Calculated properties

crystal & case & theory & remark & length of the newly formed Si-H bond in the product [angstrom] \\
\hline
F-terminated Si(111) with one F per top-layer Si atom & etch step (*Si)SiF3 + HF(g) → *SiH + SiF4(g) (HF breaking the last Si-Si back bond; once the site has reacted with 2 F2), A = 1.15 nm² per surface cell & r²SCAN+rVV10 & an adsorbed atom starts beneath the surface & 1.47 \\